compound, symmetry, case, functional, remark, result
Mg6Sn5Bi, C2/m, "Sb substituting for Sn (site 3 of 3), 1 in 10", GGA-PBEsol, -, substitution energy 0.03 eV
Cd2Hg5Te7 (cadmium mercury telluride), No. 119, "neutral mercury vacancy (site 3 of 3), 28-site supercell, all Δμ = 0 relative to the elemental phases", r2SCAN+D4, doubtful: it includes the strain energy of another functional's geometry, formation energy 1.88 eV
TiPt2CuAl2 intermetallic, No. 10, "(110) slab, film thickness 7.5 Å", GGA-PBEsol, -, work function 4.29 eV
Ca3Pt2Ni7 intermetallic, No. 166, "neutral calcium vacancy (16-fold site), 36-site supercell, all Δμ = 0 relative to the elemental phases", HSE06, doubtful: it includes the strain energy of another functional's geometry, formation energy 1.32 eV